First-principles data

| compound | space group | system | theory | remark | change in work of separation per Mn solute atom vs. the undoped crystal, without surface relaxation [eV] | σ_max of the rigid traction–separation curve (estimated at the r²SCAN peak position) [GPa] | estimated change in peak cohesive stress (σ_max − σ_max,pure)/σ_max,pure at the r2SCAN peak-traction opening [%] |
|---|---|---|---|---|---|---|---|
| Cu | #225 | cleavage fracture on a (111) plane decorated with Mn_Cu substitutional defects, Mn areal density 18.09 nm⁻², i.e. 1 per 2D primitive cell, uncharged cell, interlayer spacing 2.06 Å at the cut | PBEsol on rescaled r2SCAN geometries | not checked against measurements | 0.30 | 29.1 | 22.8 |